Calculations on Au4Ga in Cmmm with r2SCAN yield a formation energy per atom of -0.07 eV per atom. With r2SCAN, we obtain for Zr5Sn3C in P63/mcm (remark: metallic, and in good metals electrons carry most of the heat) a B/G of 1.58, a longitudinal sound velocity of 5.44 km/s, a shear sound velocity of 3.19 km/s, a mean acoustic wave velocity of 3.53 km/s, a θD of 386 K and an amorphous limit of the lattice thermal conductivity of 0.88 W/m-K.